DFT results

Within scalar-relativistic r2SCAN, the Pd + La system (two neutral atoms in free space) (lowest electronic state found, classical scattering, repulsive part of the potential, Pd projectile on a stationary La target, lab-frame energy) (remark: not checked against measurements) is found to have a cross-section for nuclear stopping at an energy of 177 eV of 439 eV Å², a cross-section for nuclear stopping at an energy of 530 eV of 892 eV Å², a cross-section for nuclear stopping at an energy of 1766 eV of 1740 eV Å² and a cross-section for nuclear stopping at an energy of 5298 eV of 2850 eV Å².

the Mn + Hf system (two neutral atoms in free space) (lowest electronic state found, classical scattering, repulsive part of the potential, Hf projectile on a stationary Mn target, lab-frame energy) was studied in scalar-relativistic r2SCAN (remark: not checked against measurements), where its cross-section for nuclear stopping at an energy of 425 eV equals 578 eV Å², its cross-section for nuclear stopping at an energy of 1275 eV equals 1160 eV Å², its cross-section for nuclear stopping at an energy of 4249 eV equals 2280 eV Å² and its cross-section for nuclear stopping at an energy of 12747 eV equals 3770 eV Å².

the B + I system (two neutral atoms in free space) (lowest electronic state found, classical scattering, repulsive part of the potential, I projectile on a stationary B target, lab-frame energy) was studied in scalar-relativistic r2SCAN (remark: not checked against measurements), where its cross-section for nuclear stopping at an energy of 1274 eV equals 545 eV Å², its cross-section for nuclear stopping at an energy of 3822 eV equals 881 eV Å², its cross-section for nuclear stopping at an energy of 12740 eV equals 1330 eV Å² and its cross-section for nuclear stopping at an energy of 38219 eV equals 1670 eV Å².

an isolated pair of neutral C and Xe atoms (lowest electronic state found, classical scattering by the repulsive part of the potential, Xe striking C at rest, by laboratory energy) was studied in scalar-relativistic r2SCAN (remark: not checked against measurements), where its cross-section for nuclear stopping at an energy of 1193 eV equals 584 eV Å², its cross-section for nuclear stopping at an energy of 3579 eV equals 967 eV Å², its cross-section for nuclear stopping at an energy of 11931 eV equals 1490 eV Å² and its cross-section for nuclear stopping at an energy of 35793 eV equals 1920 eV Å².

the Pd + Ir system (two neutral atoms in free space) (lowest electronic state found, classical scattering, repulsive part of the potential, Ir projectile on a stationary Pd target, lab-frame energy) was studied in scalar-relativistic r2SCAN (remark: not checked against measurements), where its cross-section for nuclear stopping at an energy of 281 eV equals 652 eV Å², its cross-section for nuclear stopping at an energy of 842 eV equals 1310 eV Å², its cross-section for nuclear stopping at an energy of 2806 eV equals 2610 eV Å² and its cross-section for nuclear stopping at an energy of 8419 eV equals 4450 eV Å².

Within scalar-relativistic r2SCAN, an isolated pair of neutral N and S atoms (lowest electronic state found, classical scattering by the repulsive part of the potential, N striking S at rest, by laboratory energy) (remark: not checked against measurements) is found to have a cross-section for nuclear stopping at an energy of 144 eV of 122 eV Å², a cross-section for nuclear stopping at an energy of 431 eV of 200 eV Å², a cross-section for nuclear stopping at an energy of 1437 eV of 271 eV Å² and a cross-section for nuclear stopping at an energy of 4311 eV of 317 eV Å².

Within scalar-relativistic r2SCAN, an isolated pair of neutral Hf and Os atoms (lowest electronic state found, classical scattering by the repulsive part of the potential, Hf striking Os at rest, by laboratory energy) (remark: not checked against measurements) is found to have a cross-section for nuclear stopping at an energy of 194 eV of 477 eV Å², a cross-section for nuclear stopping at an energy of 581 eV of 996 eV Å², a cross-section for nuclear stopping at an energy of 1938 eV of 2050 eV Å² and a cross-section for nuclear stopping at an energy of 5815 eV of 3660 eV Å².

an isolated pair of neutral Zr and Xe atoms (lowest electronic state found, classical scattering by the repulsive part of the potential, Zr striking Xe at rest, by laboratory energy) was studied in scalar-relativistic r2SCAN (remark: not checked against measurements), where its cross-section for nuclear stopping at an energy of 169 eV equals 490 eV Å², its cross-section for nuclear stopping at an energy of 508 eV equals 894 eV Å², its cross-section for nuclear stopping at an energy of 1695 eV equals 1580 eV Å² and its cross-section for nuclear stopping at an energy of 5084 eV equals 2540 eV Å².

Within scalar-relativistic r2SCAN, an isolated pair of neutral Sc and I atoms (lowest electronic state found, classical scattering by the repulsive part of the potential, Sc striking I at rest, by laboratory energy) (remark: not checked against measurements) is found to have a cross-section for nuclear stopping at an energy of 135 eV of 260 eV Å², a cross-section for nuclear stopping at an energy of 406 eV of 464 eV Å², a cross-section for nuclear stopping at an energy of 1354 eV of 772 eV Å² and a cross-section for nuclear stopping at an energy of 4063 eV of 1170 eV Å².

Within scalar-relativistic r2SCAN, an isolated pair of neutral Se and Rh atoms (lowest electronic state found, classical scattering by the repulsive part of the potential, Se striking Rh at rest, by laboratory energy) (remark: not checked against measurements) is found to have a cross-section for nuclear stopping at an energy of 177 eV of 383 eV Å², a cross-section for nuclear stopping at an energy of 530 eV of 754 eV Å², a cross-section for nuclear stopping at an energy of 1767 eV of 1380 eV Å² and a cross-section for nuclear stopping at an energy of 5302 eV of 2180 eV Å².

Within scalar-relativistic r2SCAN, an isolated pair of neutral Si and Ca atoms (lowest electronic state found, classical scattering by the repulsive part of the potential, Si striking Ca at rest, by laboratory energy) (remark: not checked against measurements) is found to have a cross-section for nuclear stopping at an energy of 170 eV of 275 eV Å², a cross-section for nuclear stopping at an energy of 510 eV of 456 eV Å², a cross-section for nuclear stopping at an energy of 1701 eV of 652 eV Å² and a cross-section for nuclear stopping at an energy of 5102 eV of 849 eV Å².

Within scalar-relativistic r2SCAN, an isolated pair of neutral Kr and Nb atoms (lowest electronic state found, classical scattering by the repulsive part of the potential, Kr striking Nb at rest, by laboratory energy) (remark: not checked against measurements) is found to have a cross-section for nuclear stopping at an energy of 190 eV of 474 eV Å², a cross-section for nuclear stopping at an energy of 571 eV of 869 eV Å², a cross-section for nuclear stopping at an energy of 1902 eV of 1510 eV Å² and a cross-section for nuclear stopping at an energy of 5706 eV of 2370 eV Å².

the Al + Y system (two neutral atoms in free space) (lowest electronic state found, classical scattering, repulsive part of the potential, Al projectile on a stationary Y target, lab-frame energy) was studied in scalar-relativistic r2SCAN (remark: not checked against measurements), where its cross-section for nuclear stopping at an energy of 130 eV equals 181 eV Å², its cross-section for nuclear stopping at an energy of 391 eV equals 302 eV Å², its cross-section for nuclear stopping at an energy of 1303 eV equals 481 eV Å² and its cross-section for nuclear stopping at an energy of 3910 eV equals 672 eV Å².

the Tc + Te system (two neutral atoms in free space) (lowest electronic state found, classical scattering, repulsive part of the potential, Tc projectile on a stationary Te target, lab-frame energy) was studied in scalar-relativistic r2SCAN (remark: not checked against measurements), where its cross-section for nuclear stopping at an energy of 177 eV equals 475 eV Å², its cross-section for nuclear stopping at an energy of 530 eV equals 909 eV Å², its cross-section for nuclear stopping at an energy of 1767 eV equals 1670 eV Å² and its cross-section for nuclear stopping at an energy of 5302 eV equals 2730 eV Å².

the Cl + Cu system (two neutral atoms in free space) (lowest electronic state found, classical scattering, repulsive part of the potential, Cu projectile on a stationary Cl target, lab-frame energy) was studied in scalar-relativistic r2SCAN (remark: not checked against measurements), where its cross-section for nuclear stopping at an energy of 279 eV equals 381 eV Å², its cross-section for nuclear stopping at an energy of 838 eV equals 692 eV Å², its cross-section for nuclear stopping at an energy of 2793 eV equals 1240 eV Å² and its cross-section for nuclear stopping at an energy of 8378 eV equals 1770 eV Å².

Within scalar-relativistic r2SCAN, an isolated pair of neutral Br and La atoms (lowest electronic state found, classical scattering by the repulsive part of the potential, La striking Br at rest, by laboratory energy) (remark: not checked against measurements) is found to have a cross-section for nuclear stopping at an energy of 274 eV of 706 eV Å², a cross-section for nuclear stopping at an energy of 822 eV of 1290 eV Å², a cross-section for nuclear stopping at an energy of 2738 eV of 2310 eV Å² and a cross-section for nuclear stopping at an energy of 8215 eV of 3660 eV Å².

Within scalar-relativistic r2SCAN, the S + W system (two neutral atoms in free space) (lowest electronic state found, classical scattering, repulsive part of the potential, S projectile on a stationary W target, lab-frame energy) (remark: not checked against measurements) is found to have a cross-section for nuclear stopping at an energy of 117 eV of 120 eV Å², a cross-section for nuclear stopping at an energy of 352 eV of 224 eV Å², a cross-section for nuclear stopping at an energy of 1174 eV of 395 eV Å² and a cross-section for nuclear stopping at an energy of 3523 eV of 609 eV Å².

an isolated pair of neutral B and Ba atoms (lowest electronic state found, classical scattering by the repulsive part of the potential, B striking Ba at rest, by laboratory energy) was studied in scalar-relativistic r2SCAN (remark: not checked against measurements), where its cross-section for nuclear stopping at an energy of 108 eV equals 43.8 eV Å², its cross-section for nuclear stopping at an energy of 324 eV equals 70.9 eV Å², its cross-section for nuclear stopping at an energy of 1079 eV equals 107 eV Å² and its cross-section for nuclear stopping at an energy of 3236 eV equals 135 eV Å².

the Co + Rb system (two neutral atoms in free space) (lowest electronic state found, classical scattering, repulsive part of the potential, Rb projectile on a stationary Co target, lab-frame energy) was studied in scalar-relativistic r2SCAN (remark: not checked against measurements), where its cross-section for nuclear stopping at an energy of 245 eV equals 436 eV Å², its cross-section for nuclear stopping at an energy of 735 eV equals 834 eV Å², its cross-section for nuclear stopping at an energy of 2450 eV equals 1570 eV Å² and its cross-section for nuclear stopping at an energy of 7351 eV equals 2400 eV Å².

Within scalar-relativistic r2SCAN, an isolated pair of neutral Sn and Cs atoms (lowest electronic state found, classical scattering by the repulsive part of the potential, Sn striking Cs at rest, by laboratory energy) (remark: not checked against measurements) is found to have a cross-section for nuclear stopping at an energy of 189 eV of 578 eV Å², a cross-section for nuclear stopping at an energy of 568 eV of 1080 eV Å², a cross-section for nuclear stopping at an energy of 1893 eV of 2010 eV Å² and a cross-section for nuclear stopping at an energy of 5680 eV of 3210 eV Å².

Within scalar-relativistic r2SCAN, the B + Ta system (two neutral atoms in free space) (lowest electronic state found, classical scattering, repulsive part of the potential, B projectile on a stationary Ta target, lab-frame energy) (remark: not checked against measurements) is found to have a cross-section for nuclear stopping at an energy of 106 eV of 28.0 eV Å², a cross-section for nuclear stopping at an energy of 318 eV of 49.3 eV Å², a cross-section for nuclear stopping at an energy of 1060 eV of 79.3 eV Å² and a cross-section for nuclear stopping at an energy of 3179 eV of 109 eV Å².

Within scalar-relativistic r2SCAN, the Na + W system (two neutral atoms in free space) (lowest electronic state found, classical scattering, repulsive part of the potential, Na projectile on a stationary W target, lab-frame energy) (remark: not checked against measurements) is found to have a cross-section for nuclear stopping at an energy of 113 eV of 80.8 eV Å², a cross-section for nuclear stopping at an energy of 338 eV of 141 eV Å², a cross-section for nuclear stopping at an energy of 1125 eV of 242 eV Å² and a cross-section for nuclear stopping at an energy of 3375 eV of 365 eV Å².

the Fe + Se system (two neutral atoms in free space) (lowest electronic state found, classical scattering, repulsive part of the potential, Se projectile on a stationary Fe target, lab-frame energy) was studied in scalar-relativistic r2SCAN (remark: not checked against measurements), where its cross-section for nuclear stopping at an energy of 241 eV equals 430 eV Å², its cross-section for nuclear stopping at an energy of 724 eV equals 816 eV Å², its cross-section for nuclear stopping at an energy of 2414 eV equals 1450 eV Å² and its cross-section for nuclear stopping at an energy of 7242 eV equals 2180 eV Å².

Within scalar-relativistic r2SCAN, the Ge + Re system (two neutral atoms in free space) (lowest electronic state found, classical scattering, repulsive part of the potential, Re projectile on a stationary Ge target, lab-frame energy) (remark: not checked against measurements) is found to have a cross-section for nuclear stopping at an energy of 356 eV of 663 eV Å², a cross-section for nuclear stopping at an energy of 1069 eV of 1270 eV Å², a cross-section for nuclear stopping at an energy of 3564 eV of 2410 eV Å² and a cross-section for nuclear stopping at an energy of 10691 eV of 4080 eV Å².